Computed values

Formula	Space group	System	Method	Result
Sc<sub>2</sub>MnTeO<sub>8</sub>	Cmmm	spins alternating (001) planes	TPSSh	theoretical band gap E<sub>g</sub> 2.16 eV
BaPt<sub>2</sub>Si	Pmmn	on the lattice of BaCo2Si	PBEsol	DOS near E<sub>F</sub> (about ±0.2 eV) 0.386 states/eV per atom
PbHfS<sub>3</sub>	Pm-3m	-	LMBJ	theoretical minimum direct band gap 1.694 eV
MgCu5Sn	P4/mmm	-	PET-OMat-S (machine-learned potential)	ΔH<sub>f</sub> 0.05 eV/atom